DFT (LDA) run on Zr2S3Te in P3m1, P substituting for S (site 1 of 3), under +3% of biaxial strain in the (0001) plane (on the ordered crystal's own axes), 8.33% P finished: DOS near EF (about ±0.4 eV) = 0.417 states/eV per atom
DFT (r2SCAN) run on La3GaBr3 in Pm-3m finished: DOS near EF (about ±0.4 eV) = 0.328 states/eV per atom
r2SCAN+rVV10 run on TaNbS3Se in P3m1, Sb substituting for Nb, 1 in 4 finished: DOS near EF (about ±0.4 eV) = 0.500 states/eV per atom
WC run on NbWTe4 in P-6m2, tantalum dopant on a niobium site, with 25% tantalum (remark: doubtful: the cells may differ in a second way, such as a distortion that only some of them made, so their differences needn't come from the stated change) finished: DOS near EF (about ±0.4 eV) = 0.449 states/eV per atom
RPBE run on Sn4SiGe3 in P3m1 finished: DOS near EF (about ±0.4 eV) = 0.112 states/eV per atom
DFT (PBEsol) run on V3GeN in Cmcm, boron dopant on a nitrogen site, 1-in-6 replacement finished: DOS near EF (about ±0.4 eV) = 0.751 states/eV per atom
r2SCAN+rVV10 run on PtNi2CuAl6 in P3m1 finished: DOS near EF (about ±0.4 eV) = 0.209 states/eV per atom
DFT (LDA) run on Ti2C in Fd-3m, neutral O interstitial, 24-atom cell finished: DOS near EF (about ±0.4 eV) = 0.522 states/eV per atom
DFT (PBE) run on hexagonal titanium diboride, neutral vacant boron site, 24-atom host supercell finished: DOS near EF (about ±0.4 eV) = 0.271 states/eV per atom
r2SCAN+D3(BJ) run on Hf2S2SeTe in P3m1, Y substituting for Hf (6-fold site), 1 in 8 finished: DOS near EF (about ±0.4 eV) = 0.205 states/eV per atom
r2SCAN+rVV10 run on Hf3TiN4 in Pm-3m finished: DOS near EF (about ±0.4 eV) = 0.357 states/eV per atom
PBE+D3(BJ) run on Rb2SbCl6 in Fm-3m, sulfur dopant on a chlorine site, 1-in-24 replacement finished: DOS near EF (about ±0.4 eV) = 0.215 states/eV per atom
DFT (PBEsol) run on TaNbC2 in P-6m2, neutral vacant niobium site, 32-atom host supercell finished: DOS near EF (about ±0.4 eV) = 0.345 states/eV per atom
DFT (r2SCAN) run on Mg5Au in R32 (remark: doubtful) finished: DOS near EF (about ±0.4 eV) = 0.316 states/eV per atom
DFT (PBEsol) run on YTi3O6 in R3 (remark: doubtful: the smearing may have much effect on the result) finished: DOS near EF (about ±0.4 eV) = 0.668 states/eV per atom, largest local spin magnetic moment μ_spin = 0.000 Bohr magnetons
TPSS run on rock-salt HfC in Fm-3m finished: DOS near EF (about ±0.4 eV) = 0.140 states/eV per atom
PBE+D3(BJ) run on Pt2SSe2Te in P3m1, neutral Pt vacancy (next to 3 S and 3 Te), 24-atom cell (remark: doubtful: it relaxed to a cell whose proportions differ from the given one's by over 8%) finished: DOS near EF (about ±0.4 eV) = 0.370 states/eV per atom
DFT (r2SCAN) run on Ta2NbGe6 in C222, As substituting for Ge (next to 5 Ge, 3 Nb and 2 Ta), 1 in 24 finished: DOS near EF (about ±0.4 eV) = 0.314 states/eV per atom
DFT (r2SCAN) run on MnFeNi6 in Fm-3m, palladium dopant on a nickel site, 1-in-24 replacement finished: DOS near EF (about ±0.4 eV) = 0.531 states/eV per atom, spin polarization near the Fermi level = -42.54 %, net spin magnetisation per cell = 43.42 Bohr magnetons, largest local spin magnetic moment μ_spin = 3.555 Bohr magnetons
r2SCAN+SOC run on HfZrN2 in C2/m finished: DOS near EF (about ±0.4 eV) = 0.300 states/eV per atom
DFT (PBEsol) run on Sn2Si5 in R3m finished: DOS near EF (about ±0.4 eV) = 0.082 states/eV per atom
optB88-vdW run on AgCuIn4 in Cmme finished: DOS near EF (about ±0.4 eV) = 0.353 states/eV per atom
PW91 run on HfZr2Ti2N5 in R3m, S substituting for N (next to 3 Hf and 3 Ti), 20% S finished: DOS near EF (about ±0.4 eV) = 0.442 states/eV per atom
DFT (PBEsol) run on tantalum ditelluride, 2D sheet (remark: doubtful) finished: DOS near EF (about ±0.4 eV) = 0.568 states/eV per atom
r2SCAN+rVV10 run on TaSnSe4 in P-3m1, arsenic dopant on a selenium site (next to 3 Ta), with 6.25% arsenic finished: DOS near EF (about ±0.4 eV) = 0.275 states/eV per atom
DFT (PBEsol) run on rutile ruthenium dioxide, neutral carbon at an interstitial site, 24-atom host supercell finished: DOS near EF (about ±0.4 eV) = 0.567 states/eV per atom
DFT (LDA) run on RuNi in R-3m, Pt substituting for Ni, under -0.8% of biaxial strain in the (0001) plane ({111} on the underlying cubic axes), 12.5% Pt finished: DOS near EF (about ±0.4 eV) = 1.298 states/eV per atom
DFT (PBEsol) run on dinickel boride in I4/mcm finished: DOS near EF (about ±0.4 eV) = 0.647 states/eV per atom
DFT (r2SCAN) run on W4As4IBr3 in Pm finished: DOS near EF (about ±0.4 eV) = 0.403 states/eV per atom
DFT (PBEsol) run on Ti2CN in R-3m finished: DOS near EF (about ±0.4 eV) = 0.320 states/eV per atom
DFT (PBE) run on Hf2CS in R-3m, bromine dopant on a sulfur site, 1-in-7 replacement finished: DOS near EF (about ±0.4 eV) = 0.326 states/eV per atom
vdW-DF-C09 run on Ta3CN2 in P-6m2, antimony dopant on a tantalum site (next to 6 N), 1-in-12 replacement finished: DOS near EF (about ±0.4 eV) = 0.368 states/eV per atom